With r2SCAN + spin-orbit coupling, we obtain for conduction-band electrons in ordered HgSn0.5Si0.5P2 in I-4, #82 (remark: The undoped crystal's own electrons and holes change the coefficient by 10 μV/K or more up to 10¹⁸ per cm³ at 900 K, and the second set's often at heavier doping and lower temperature too. Those values hang on the gap, and on giving electrons and holes the same relaxation time. r2SCAN usually makes a gap too narrow. HSE06 gives these bands a gap of 1.17 eV) a Seebeck coefficient at 900 K and a carrier concentration of 1e+18 cm⁻³ of -349 μV/K, a Seebeck coefficient at 900 K and a carrier concentration of 1e+19 cm⁻³ of -203 μV/K and a Seebeck coefficient at 900 K and a carrier concentration of 1e+20 cm⁻³ of -142 μV/K. Calculations on AgHf2TeO8 in Cmmm, #65 (T/K = 300) with r2SCAN yield a cubic anharmonicity of the forces at classical thermal amplitudes as a percentage of the harmonic term of 14, a four-phonon scattering as a percentage of all scattering of heat-carrying phonons of 5 and a tunnelling contribution as a percentage of thermal conductivity of 3.